Calculated properties

A sheet of BiOI (+1% uniaxial strain along a shortest lattice vector) was studied in DFT-PBE, where its energy relative to the unstrained cell equals 0.621 meV/atom and its uniaxial stress, positive in tension equals 0.710 N/m. Li2CdZnF6 (R3) (+2.4% uniaxial strain along [11-20], other dimensions held) was studied in DFT-PBEsol, where its energy relative to the unstrained cell equals 1.373 meV/atom and its uniaxial stress, positive in tension equals 2.466 GPa. Within PBE+D3(BJ), WMoSe2Te2 (P-6m2, no. 187) ((0001) in-plane biaxial strain of -1.5%) is found to have an energy relative to the unstrained cell of 6.319 meV/atom and a mean in-plane stress, positive in tension of -3.084 GPa. ZnCd3O4 (P-43m) (+2.25% uniaxial strain along [001], other dimensions held) was studied in PBEsol+D3, where its energy relative to the unstrained cell equals 3.098 meV/atom and its uniaxial stress, positive in tension equals 2.902 GPa. HfNF (F-43m, no. 216) (uniaxial strain ∥ [111]: -3.6%) was studied in DFT-PBE, where its energy relative to the unstrained cell equals 5.982 meV/atom and its uniaxial stress, positive in tension equals -4.813 GPa. SnCSi2O8 (C2, no. 5) ((001)-plane biaxial strain: -2.25%, cell clamped out of plane) was studied in DFT (LDA) (remark: doubtful: it includes the strain energy of another functional's geometry), where its energy relative to the unstrained cell equals -10.12 meV/atom. Within DFT-PBE, Au7Cu3 (C2, no. 5) ((100) in-plane biaxial strain of -3%) (remark: doubtful) is found to have an energy relative to the unstrained cell of 8.669 meV/atom. Within MACE-MPA-0 (machine-learned potential), a sheet of YCI (+2% uniaxial strain along a shortest lattice vector) is found to have an energy relative to the unstrained cell of 2.607 meV/atom and a uniaxial stress, positive in tension of 1.713 N/m. Within DFT-r2SCAN, zircon-type thorium orthogermanate (uniaxial strain ∥ [100]: -2%) is found to have an energy relative to the unstrained cell of 4.758 meV/atom and a uniaxial stress, positive in tension of -5.379 GPa. Ba2Ag2PBi (P-6m2, no. 187) ((11-20) in-plane biaxial strain of +1.5%) was studied in DFT-PBEsol, where its energy relative to the unstrained cell equals 2.931 meV/atom and its mean in-plane stress, positive in tension equals 1.050 GPa. W3MoO12 (Pmmm, no. 47) (uniaxial strain ∥ [100]: +1%) was studied in DFT-PBE, where its energy relative to the unstrained cell equals 2.391 meV/atom and its uniaxial stress, positive in tension equals 5.556 GPa. Within SevenNet-0 (machine-learned potential), beta-elemental tantalum (P42/mnm, no. 136) ((001) in-plane biaxial strain of +1%) is found to have an energy relative to the unstrained cell of 2.116 meV/atom and a mean in-plane stress, positive in tension of 1.760 GPa.